{"formula": "cleavage of adsorbed N₂H₄ into 2 surface-bound NH₂ fragments on the (321) surface of molybdenum already carrying 1.8 acetylacetonate groups per square nanometer", "case": "1.67 nm² cell, acac: acetylacetonate", "xc": "RPBE//rev-vdW-DF2", "remark": "the layer has a lower arrangement that the search missed; the clean surface's cell may differ in width", "change in apparent activation energy relative to the clean surface, both measured from the gas phase [eV]": 0.29}